tetragonal P42/nmc ZrO2 with Ga and Nb substituting 6.25% and 6.25% of the cations, respectively, fully relaxed Zr28Ga2Nb2O64 supercell, one special quasi-random structure / DFT-PBEsol (remark: the same calculation in r2SCAN+rVV10 missed its lab check; the cell is held, and may deform if free) / mean static permittivity (at fixed strain): 63.8 / lowest principal static permittivity (at fixed strain): 19.2 / middle principal static permittivity (at fixed strain): 77.6 / highest principal static permittivity (at fixed strain): 94.7
Ba-substituted perovskite SrTiO3 (3 Ba on Sr sites per 4 formula units), lowest arrangement found, (001) film clamped to the lattice of SrRuO3, space group P4mm, pseudocubic axes a ≤ b, single domain at 0 K and fixed strain / DFT-PBEsol (remark: the same calculation in r2SCAN+rVV10 missed its lab check; for one orientation of the dopants; the cell is polar, so this may be a frozen ferroelectric's response; omits the quantum motion that keeps real SrTiO3 non-polar) / mean static permittivity: 177 / static permittivity normal to the film: 29.3 / static permittivity along a: 252 / static permittivity along b: 252 / static permittivity along c: 29.3
Si-doped monoclinic Hf0.5Zr0.5O2 (P21/c) with 18.8% of cation sites substituted, fully relaxed Hf13Zr13Si6O64 supercell, one special quasi-random structure / DFT (LDA) / mean static permittivity (at fixed strain): 18.0 / lowest principal static permittivity (at fixed strain): 16.2 / middle principal static permittivity (at fixed strain): 18.5 / highest principal static permittivity (at fixed strain): 19.3
scandium-doped ZrO2, monoclinic P21/c polymorph, 6.25% cation-site substitution, 1.56% of O sites vacant as compensation, on a (001) polar-phase template at -3% epitaxial strain, in its own energetically favored orientation, one Zr30Sc2O63 quasirandom configuration / r2SCAN+rVV10 (remark: not checked against measurements) / mean static permittivity (at fixed strain): 18.2 / static permittivity normal to the film (at fixed strain, with its long axis along the film's normal and its twofold axis in the film's plane): 15.9 / mean optical permittivity: 4.87 / lowest principal static permittivity (at fixed strain): 15.7 / middle principal static permittivity (at fixed strain): 19.0 / highest principal static permittivity (at fixed strain): 19.8
polar orthorhombic (Pca21) Hf0.5Zr0.5O2 with Y on 6.25% of the cation sites, Gd on 6.25% of the cation sites and compensating vacancies on 3.12% of the O sites, stress-free, one quasi-random Hf14Zr14Y2Gd2O62 cell / DFT-r2SCAN / mean static permittivity (at fixed strain): 24.4 / static permittivity along the long axis a (at fixed strain): 20.8 / static permittivity along b (at fixed strain): 24.8 / static permittivity along the polar axis c (at fixed strain): 27.7
monoclinic (P21/c) Hf0.5Zr0.5O2 with Be on 3.12% of the cation sites and compensating vacancies on 1.56% of the O sites, clamped to the polar phase's (001) plane at -2% biaxial strain, in its own lowest orientation, one quasi-random Zr16Hf15BeO63 cell / DFT-r2SCAN (remark: not checked against measurements) / mean static permittivity (at fixed strain): 17.8 / static permittivity normal to the film (at fixed strain, with its long axis along the film's normal and its twofold axis in the film's plane): 15.3 / mean optical permittivity: 4.66 / lowest principal static permittivity (at fixed strain): 15.0 / middle principal static permittivity (at fixed strain): 19.0 / highest principal static permittivity (at fixed strain): 19.2
tetragonal (P42/nmc) HfO2 with Gd on 12.5% of the cation sites, Si on 6.25% of the cation sites and compensating vacancies on 3.12% of the O sites, stress-free, one quasi-random Hf26Gd4Si2O62 cell / DFT (LDA) (remark: the same calculation in r2SCAN+rVV10 missed its lab check; the tetragonal cell is distorted, and is tetragonal only on average) / mean static permittivity (at fixed strain): 24.8 / lowest principal static permittivity (at fixed strain): 21.2 / middle principal static permittivity (at fixed strain): 26.3 / highest principal static permittivity (at fixed strain): 26.8
Y-doped tetragonal (P42/nmc) HfO2 with Y on 6.25% of cation sites and compensating vacancies on 1.56% of O sites, on a (001) polar-phase template at +1% epitaxial strain, in its own energetically favored orientation, one Hf30Y2O63 quasirandom configuration / DFT-PBEsol (remark: the same calculation in r2SCAN+rVV10 missed its lab check; the tetragonal cell is distorted, and is tetragonal only on average) / mean static permittivity (at fixed strain): 29.4 / static permittivity normal to the film (at fixed strain, with its fourfold axis in the film's plane): 29.4 / lowest principal static permittivity (at fixed strain): 18.2 / middle principal static permittivity (at fixed strain): 28.8 / highest principal static permittivity (at fixed strain): 41.1
polar Pca2₁ Hf0.5Zr0.5O2 containing Gd on 18.8% of cation sites together with compensating O-site vacancies on 4.69% of O sites, fully relaxed Hf13Zr13Gd6O61 supercell, one special quasi-random structure / DFT-r2SCAN (remark: the polar phase is strongly distorted; a more distorted form of the stress-free polar phase is lower) / mean static permittivity (at fixed strain): 25.4 / static permittivity along the long axis a (at fixed strain): 21.6 / static permittivity along b (at fixed strain): 24.9 / static permittivity along the polar axis c (at fixed strain): 29.7
Zn/W co-substituted anatase TiO2 with 1 Zn and 1 W on the Ti sublattice per 8 f.u., lowest-energy configuration found, relaxed to zero stress, space group P-42m, parent anatase axes with a ≤ b, single domain at 0 K and constant strain / DFT-PBEsol (remark: the same calculation in r2SCAN+rVV10 missed its lab check) / mean static permittivity: 43.7 / static permittivity along a: 53.6 / static permittivity along b: 53.6 / static permittivity along c: 24.0
ZrO2:Al,Ge (P21/c monoclinic), Al on 12.5% and Ge on 6.25% of cation sites, compensating vacancies on 3.12% of O sites, fully relaxed Zr26Al4Ge2O62 supercell, one special quasi-random structure / DFT-r2SCAN / mean static permittivity (at fixed strain): 19.7 / lowest principal static permittivity (at fixed strain): 17.2 / middle principal static permittivity (at fixed strain): 20.7 / highest principal static permittivity (at fixed strain): 21.1
tetragonal P42/nmc HfO2 with Y and Ta substituting 6.25% and 6.25% of the cations, respectively, on a (001) polar-phase template at 0% epitaxial strain, in its own energetically favored orientation, one Hf28Y2Ta2O64 quasirandom configuration / DFT (LDA) (remark: the same calculation in r2SCAN+rVV10 missed its lab check; the tetragonal cell is distorted, and is tetragonal only on average; linear only in small fields) / mean static permittivity (at fixed strain): 43.5 / static permittivity normal to the film (at fixed strain, with its fourfold axis in the film's plane): 56.7 / lowest principal static permittivity (at fixed strain): 20.2 / middle principal static permittivity (at fixed strain): 45.0 / highest principal static permittivity (at fixed strain): 65.1
O-deficient, N-doped monoclinic ZrO2 (P21/c), 3.12% of anion sites holding N and 1.56% of O sites empty for charge neutrality, epitaxially constrained to the polar phase's +2% biaxially strained (111) plane, in its own most stable orientation, Zr32O61N2 cell / r2SCAN+rVV10 (remark: not checked against measurements) / mean static permittivity (at fixed strain): 21.2 / static permittivity normal to the film (at fixed strain, with its long axis at about 55° to the film's normal, its twofold axis at about 55° to the film's normal and the normal within its obtuse angle): 21.6 / mean optical permittivity: 5.11 / lowest principal static permittivity (at fixed strain): 18.4 / middle principal static permittivity (at fixed strain): 22.1 / highest principal static permittivity (at fixed strain): 23.0
tetragonal P42/nmc phase of ZrO2 in which silicon replaces 12.5% of the cations and fills consecutive cation planes normal to the polar phase's a axis one at a time, Zr28Si4O64 cell at its equilibrium lattice parameters / DFT-PBEsol (remark: the same calculation in r2SCAN+rVV10 missed its lab check; the tetragonal cell is distorted, and is tetragonal only on average) / mean static permittivity (at fixed strain): 29.0 / lowest principal static permittivity (at fixed strain): 19.8 / middle principal static permittivity (at fixed strain): 32.7 / highest principal static permittivity (at fixed strain): 34.5
tetragonal (P42/nmc) HfO2 with La on 12.5% of the cation sites and compensating vacancies on 3.12% of the O sites, clamped to the polar phase's (111) plane at 0% biaxial strain, in its own lowest orientation, one quasi-random Hf28La4O62 cell / DFT-PBEsol (remark: the same calculation in r2SCAN+rVV10 missed its lab check; the tetragonal cell is distorted, and is tetragonal only on average; nearer to cubic than to tetragonal) / mean static permittivity (at fixed strain): 31.6 / static permittivity normal to the film (at fixed strain, with its fourfold axis at about 55° to the film's normal): 28.2 / lowest principal static permittivity (at fixed strain): 26.0 / middle principal static permittivity (at fixed strain): 26.5 / highest principal static permittivity (at fixed strain): 42.4
m-phase ZrO2 (P21/c), Sn dopant at 3.12% of cation sites, non-charge-compensated O vacancies at 1.56% of O sites, fully relaxed Zr31SnO63 supercell, one special quasi-random structure / DFT (LDA) (remark: not checked against measurements) / mean static permittivity (at fixed strain): 20.3 / mean optical permittivity: 5.44 / lowest principal static permittivity (at fixed strain): 16.8 / middle principal static permittivity (at fixed strain): 21.2 / highest principal static permittivity (at fixed strain): 23.0
Be-substituted rocksalt MgO (1 Be_Mg per 16-f.u. cell), (001) film clamped to the lattice of NbN, space group Cm, pseudocubic axes a ≤ b, single domain at 0 K and fixed strain / r2SCAN+rVV10 with PBEsol's Born charges and ε∞ (remark: this method missed its lab check; r2SCAN+rVV10 misses the rise in permittivity seen in real (Be,Mg)O films) / mean static permittivity: 15.9 / static permittivity normal to the film: 7.26 / static permittivity along a: 20.2 / static permittivity along b: 20.2 / static permittivity along c: 7.26
rutile-type TiO2, (111)-oriented film with 25% of the coherent strain on MoO2, C2/c symmetry, axes of the ideal rutile cell, a ≤ b, monodomain at 0 K and fixed strain / r2SCAN+rVV10 with PBEsol's Born charges and ε∞ (remark: this method missed its lab check; undoped rutile TiO2 comes out much too soft) / mean static permittivity: 224 / static permittivity normal to the film: 246 / static permittivity along a: 169 / static permittivity along b: 169 / static permittivity along c: 336
tetragonal P42/nmc Hf0.5Zr0.5O2 with La and P substituting 6.25% and 6.25% of the cations, respectively, fully relaxed Hf14Zr14La2P2O64 supercell, one special quasi-random structure / DFT-r2SCAN (remark: the same calculation in r2SCAN+rVV10 missed its lab check; the tetragonal cell is distorted, and is tetragonal only on average; the cell is held, and may deform if free) / mean static permittivity (at fixed strain): 43.5 / lowest principal static permittivity (at fixed strain): 25.1 / middle principal static permittivity (at fixed strain): 46.5 / highest principal static permittivity (at fixed strain): 58.9
BaTiO3 (perovskite, 8 f.u.) with 1 Y-for-Ti and 1 Ta-for-Ti substitutions, single-domain Cm phase, lowest-energy configuration sampled, clamped at its stress-free lattice, 0 K, pseudocubic axes ordered a ≤ b ≤ c / DFT-PBEsol (remark: the same calculation in r2SCAN+rVV10 missed its lab check; the cell is polar, so this may be a frozen ferroelectric's response) / mean static permittivity: 55.4 / static permittivity along a: 69.9 / static permittivity along b: 69.9 / static permittivity along c: 26.5
TiO2 in the rutile structure with Si occupying 1 of the Ti sites in 8 formula units, coherent (001) film at -2% biaxial strain, one C2/m domain, ideal rutile axes chosen so that a ≤ b, 0 K, strain held constant / r2SCAN+rVV10 with PBEsol's Born charges and ε∞ (remark: this method missed its lab check; undoped rutile TiO2 comes out much too soft) / mean static permittivity: 90.2 / static permittivity normal to the film: 104 / static permittivity along a: 83.3 / static permittivity along b: 83.3 / static permittivity along c: 104
gadolinium-doped ZrO2, monoclinic P21/c polymorph, 12.5% cation-site substitution, 3.12% of O sites vacant as compensation, fully relaxed Zr28Gd4O62 supercell, one special quasi-random structure / DFT-PBEsol / mean static permittivity (at fixed strain): 20.5 / lowest principal static permittivity (at fixed strain): 17.6 / middle principal static permittivity (at fixed strain): 21.0 / highest principal static permittivity (at fixed strain): 22.9
perovskite polymorph of BaTiO3, (001) film clamped to the lattice of SrRuO3, space group P4mm, pseudocubic axes a ≤ b, single domain at 0 K and fixed strain / DFT-PBEsol (remark: the same calculation in r2SCAN+rVV10 missed its lab check; the cell is polar, so this may be a frozen ferroelectric's response) / mean static permittivity: 119 / static permittivity normal to the film: 22.7 / static permittivity along a: 167 / static permittivity along b: 167 / static permittivity along c: 22.7
tetragonal HfO2 (P42/nmc), εxx = εyy = -3% referred to the polar phase's (111) plane, this phase's own lowest-energy orientation / DFT (LDA) (remark: the same calculation in r2SCAN+rVV10 missed its lab check; the tetragonal cell is distorted, and is tetragonal only on average) / mean static permittivity (at fixed strain): 20.4 / static permittivity normal to the film (at fixed strain, with its fourfold axis at about 55° to the film's normal): 12.7 / lowest principal static permittivity (at fixed strain): 12.4 / middle principal static permittivity (at fixed strain): 16.4 / highest principal static permittivity (at fixed strain): 32.4